DFT results

NiSi (space group Pnma), Bᵢ diffusion
functional: r²SCAN+rVV10 on rescaled r²SCAN geometries
remark: not checked against measurements; a lower path may have been missed
migration barrier for diffusion along [100] (without zero-point energy): 0.98 eV
migration barrier for diffusion along [100] (with zero-point energy from r2SCAN): 0.98 eV